DFT results

When Zn$_2$Ti$_2$O$_5$ in Pmn2$_1$ is calculated with r2SCAN+U, the volume is 11.2 Å³ per atom.

When Mo2N in Pmmn is calculated with r2SCAN, the density is 9.53 g/cm³, the cohesive energy is 5.71 eV/atom and the states at Fermi level is 0.332 per eV per atom. Experiment gives Mo2N (phase not stated) a density of 9.46 g/cm³.